DFT results

LaZn3Si (I4mm), (100) surface, 4.2 Å film by HSE06 (remark: doubtful: it includes the strain energy of another functional's geometry) => surface energy 1.21 J/m²
Au2Ag3Zn6 (C2/m), (100)-oriented surface, 18.7 Å film by HSE06 (remark: doubtful: it includes the strain energy of another functional's geometry) => surface energy 0.72 J/m²
Mg3Y3AuCu2 (P-62m), (10-10)-oriented surface, 12.8 Å film by r²SCAN => surface energy 1.26 J/m²
Sc5Pd4Zn (P4/mmm), (110)-oriented surface, 9.2 Å film by HSE06 (remark: doubtful: it includes the strain energy of another functional's geometry) => surface energy 1.24 J/m²
ScCo6Ge4Si2 (P6/mmm), (10-11) surface, 7.4 Å film by vdW-DF3-opt2 (remark: doubtful: it includes the strain energy of another functional's geometry) => surface energy 1.97 J/m²
CaAgSb (Pnma), (010) surface, 4.6 Å film by PBEsol => surface energy 0.82 J/m²
Cu2ZnSiO4 (C2/m), (010)-oriented surface, 5.6 Å film by PBEsol => surface energy 0.59 J/m²
InBiSe2 (R-3m), (10-10)-oriented surface, 11.0 Å film by PBEsol => surface energy 0.42 J/m²
ThPt2 (I4/mmm), (001)-oriented surface, 7.2 Å film by SOGGA => surface energy 1.24 J/m²
W2Mo (Cmcm), (001)-oriented surface, 4.5 Å film by EAM (force field) => surface energy 2.41 J/m²
CrPd3Au (C2/c), (001)-oriented surface, 9.0 Å film by r²SCAN (remark: not the ground state; doubtful: it includes the strain energy of another functional's geometry) => surface energy 1.30 J/m²
RuCu2Al3 (P4/mmm), (101)-oriented surface, 14.2 Å film by LDA (remark: doubtful: it includes the strain energy of another functional's geometry) => surface energy 2.15 J/m²
monoclinic sodium metathioantimonite (C2/c), (001)-oriented surface, 11.3 Å film by HSE06 => surface energy 0.17 J/m²
V2NAs (P63/mmc), (11-20)-oriented surface, 7.6 Å film by r2SCAN+rVV10 (remark: doubtful: it includes the strain energy of another functional's geometry) => surface energy 1.86 J/m²
Hf2CuSi4 (Cmcm), (001) surface, 9.1 Å film by HISS (remark: doubtful: it includes the strain energy of another functional's geometry) => surface energy 2.05 J/m²
Mg3In2Ga (Cmmm), (010)-oriented surface, 20.4 Å film by PBEsol => surface energy 0.71 J/m²
MgHfPt2Sb2 (I-42d), (110)-oriented surface, 6.7 Å film by HISS (remark: doubtful: it includes the strain energy of another functional's geometry) => surface energy 1.45 J/m²
wolframite-type gallium orthotantalate, (001)-oriented surface, 12.4 Å film by LDA (remark: doubtful: it includes the strain energy of another functional's geometry) => surface energy 1.83 J/m²
LiSbO3 (R-3c), (11-20) surface, 5.2 Å film by PBEsol => surface energy 1.31 J/m²
YAlN2 (Pna21), (010) surface, 10.5 Å film by HSE06 => surface energy 1.50 J/m²
YZr4Ru5 (P4/mmm), (101)-oriented surface, 9.6 Å film by BEEF-vdW (remark: doubtful: it includes the strain energy of another functional's geometry) => surface energy 2.43 J/m²
L12 Pt3Sn, (311)-oriented surface, 3.6 Å film by vdW-DF2 (remark: doubtful: it includes the strain energy of another functional's geometry) => surface energy 0.84 J/m²
GeSb2Te4 (R-3m), (10-11) surface, 11.0 Å film by PBEsol => surface energy 0.35 J/m²
RhCoCuAl3 (Amm2), (010)-oriented surface, 6.2 Å film by LDA (remark: doubtful: it includes the strain energy of another functional's geometry) => surface energy 1.96 J/m²
NiAu2Sb6 (P-31m), (11-20)-oriented surface, 6.8 Å film by HSE06 (remark: doubtful: it includes the strain energy of another functional's geometry) => surface energy 0.45 J/m²
WMoGeSi3 (Cmcm), (010)-oriented surface, 11.9 Å film by PBEsol => surface energy 2.40 J/m²
CsICl6 (R-3m), (11-20)-oriented surface, 5.0 Å film by r²SCAN => surface energy 0.05 J/m²
trimanganese dinitride (Mn3N2) (R-3c), (0001)-oriented surface, 6.8 Å film by MS-B86bl (remark: doubtful: it includes the strain energy of another functional's geometry) => surface energy 0.95 J/m²
ZrInSn2 (P4/mmm), (110)-oriented surface, 8.2 Å film by MACE-MPA-0 (machine-learned potential) => surface energy 0.64 J/m²
Mg2Pt (I4/mcm), (101)-oriented surface, 18.9 Å film by rMS-RPBEl (remark: doubtful: it includes the strain energy of another functional's geometry) => surface energy 1.20 J/m²
YRu4P2 (P42/mnm), (001)-oriented surface, 3.7 Å film by HSE12s (remark: doubtful: it includes the strain energy of another functional's geometry) => surface energy 2.28 J/m²
Pt4In (I4/m), (100)-oriented surface, 12.5 Å film by LDA (remark: doubtful: it includes the strain energy of another functional's geometry) => surface energy 1.95 J/m²